{"formula": "Na2Li2Zn2SeS3", "sg": "Cm", "xc": "PBEsol", "mass per unit volume [g/cm3]": 3.278, "average nearest-neighbor distance ⟨d_NN⟩ [Å]": 2.460, "lattice parameter along the a axis [Å]": 15.26, "b [Å]": 3.961, "length of lattice vector c [Å]": 6.863, "β angle of the conventional unit cell [deg]": 116.7}
{"formula": "NiAs-type magnesium selenide", "experiment": "MgSe (rock salt, Fm-3m): density = 4.2 g/cm³", "xc": "r2SCAN", "mass per unit volume [g/cm3]": 4.173, "average nearest-neighbor distance ⟨d_NN⟩ [Å]": 2.739, "lattice parameter along the a axis [Å]": 3.846, "length of lattice vector c [Å]": 6.416, "smallest separation between any magnesium atom and another atom [Å]": 2.739}
{"formula": "Sr4BrCl7", "sg": "P-43m", "xc": "r2SCAN", "mass per unit volume [g/cm3]": 3.217, "average nearest-neighbor distance ⟨d_NN⟩ [Å]": 3.038, "lattice parameter along the a axis [Å]": 7.049, "average nearest-neighbor distance around Cl (CN = 4) [Å]": 3.046, "average nearest-neighbor distance around Br (CN = 4) [Å]": 3.096}
{"formula": "2H-vanadium ditelluride", "xc": "r2SCAN+rVV10", "mass per unit volume [g/cm3]": 6.472, "average nearest-neighbor distance ⟨d_NN⟩ [Å]": 2.709, "lattice parameter along the a axis [Å]": 3.608, "length of lattice vector c [Å]": 13.93, "mean V-site bond distance (CN = 6) [Å]": 2.709}
{"formula": "W2Ru5Ag", "sg": "Amm2", "xc": "r2SCAN", "mass per unit volume [g/cm3]": 14.19, "average nearest-neighbor distance ⟨d_NN⟩ [Å]": 2.674, "lattice parameter along the a axis [Å]": 4.379, "b [Å]": 5.544, "length of lattice vector c [Å]": 9.456, "mean Ag-site bond distance (CN = 12) [Å]": 2.739}
{"formula": "Ti2Te5S", "sg": "Pm", "xc": "r2SCAN+D3(BJ)", "mass per unit volume [g/cm3]": 6.159, "average nearest-neighbor distance ⟨d_NN⟩ [Å]": 2.663, "lattice parameter along the a axis [Å]": 5.735, "b [Å]": 3.696, "length of lattice vector c [Å]": 9.869, "β angle of the conventional unit cell [deg]": 99.27}
{"formula": "W2Al3", "sg": "P4/m", "xc": "r2SCAN", "mass per unit volume [g/cm3]": 9.871, "average nearest-neighbor distance ⟨d_NN⟩ [Å]": 2.614, "lattice parameter along the a axis [Å]": 6.022, "length of lattice vector c [Å]": 4.162, "mean W-site bond distance (CN = 12) [Å]": 2.784}
{"formula": "BaScTe2F", "sg": "P4/mmm", "xc": "r2SCAN", "mass per unit volume [g/cm3]": 5.335, "average nearest-neighbor distance ⟨d_NN⟩ [Å]": 2.721, "lattice parameter along the a axis [Å]": 5.815, "length of lattice vector c [Å]": 4.202, "mean Te-site bond distance (CN = 2) [Å]": 2.907}
{"formula": "chalcopyrite copper gallium diselenide", "experiment": "density = 5.56 g/cm³ (chalcopyrite), a = 5.618, c = 11.01 Å (chalcopyrite, 298 K)", "xc": "r2SCAN", "mass per unit volume [g/cm3]": 5.542, "average nearest-neighbor distance ⟨d_NN⟩ [Å]": 2.414, "lattice parameter along the a axis [Å]": 5.608, "length of lattice vector c [Å]": 11.10, "mean Ga-site bond distance (CN = 4) [Å]": 2.432}
{"formula": "TiNb2Ru5Al2", "sg": "P4/mmm", "xc": "r2SCAN", "mass per unit volume [g/cm3]": 9.040, "average nearest-neighbor distance ⟨d_NN⟩ [Å]": 2.629, "lattice parameter along the a axis [Å]": 3.090, "length of lattice vector c [Å]": 15.26, "mean Nb-site bond distance (CN = 14) [Å]": 2.867}
{"formula": "TiSnGe2O8", "sg": "Imm2", "xc": "r2SCAN", "mass per unit volume [g/cm3]": 5.914, "average nearest-neighbor distance ⟨d_NN⟩ [Å]": 1.900, "lattice parameter along the a axis [Å]": 6.401, "b [Å]": 6.451, "length of lattice vector c [Å]": 5.981, "mean Ti-site bond distance (CN = 6) [Å]": 1.959}
{"formula": "Sr2PdH4", "sg": "I4/mmm", "xc": "r2SCAN", "mass per unit volume [g/cm3]": 4.526, "average nearest-neighbor distance ⟨d_NN⟩ [Å]": 2.091, "lattice parameter along the a axis [Å]": 3.819, "length of lattice vector c [Å]": 14.38, "mean Sr-site bond distance (CN = 8) [Å]": 2.576}